Within DFT-r2SCAN, the (210) surface of Ti2Fe4SnSi in P4/mmm (remark: may be polar) is found to have a surface energy γ of 2.26 J/m2.
Within DFT-r2SCAN, the (10-14) face of Fe2Co in P-3m1, no. 164 is found to have a surface energy γ of 2.87 J/m2.
Within r2SCAN+rVV10, the (100) face of Cs2CdTe2 in Ibam, no. 72 is found to have a surface energy γ of 0.25 J/m2.
Within DFT-r2SCAN, the (110) face of TaNiAs in Pnma, no. 62 (no spin) is found to have a surface energy γ of 1.55 J/m2.
Within DFT-r2SCAN, the (001) face of CuNbS3 in Pnma, no. 62 is found to have a surface energy γ of 0.16 J/m2.
The (111) surface of TaMnAl in Cmcm was studied in DFT-r2SCAN, where its surface energy γ equals 2.49 J/m2.
Within r2SCAN+rVV10, the (0001) face of Na2NbSe2 in R3m, no. 160 is found to have a surface energy γ of 0.49 J/m2.
Within DFT-r2SCAN, the (110) face of monoclinic ZrMo2O8 in C2/c, no. 15 is found to have a surface energy γ of 0.56 J/m2.
The (10-13) face of Li7BaBi in P3m1, no. 156 was studied in DFT-PBEsol, where its surface energy γ equals 0.44 J/m2.
Within DFT-r2SCAN, the (101) face of alpha-Cs2MoO4 is found to have a surface energy γ of 0.22 J/m2.
The (011) face of Nb4Al in Fmmm, no. 69 was studied in DFT-r2SCAN, where its surface energy γ equals 2.16 J/m2.
The (101) face of Ti4C2O in C2/m, no. 12 was studied in DFT-r2SCAN, where its surface energy γ equals 2.02 J/m2.
The (100) face of half-Heusler TaFeSb (no spin) was studied in r2SCAN+rVV10, where its surface energy γ equals 2.86 J/m2.
The (30-2) face of TiNb2O7 in P-1, no. 2 was studied in DFT-r2SCAN, where its surface energy γ equals 0.85 J/m2.
The (031) surface of Ti3TaO3N in Amm2 was studied in DFT-r2SCAN, where its surface energy γ equals 2.08 J/m2.
Within DFT-r2SCAN, the (01-11) face of Ba6Ca2ZnSe3O18 in P-3m1, no. 164 (remark: may be polar) is found to have a surface energy γ of 1.10 J/m2.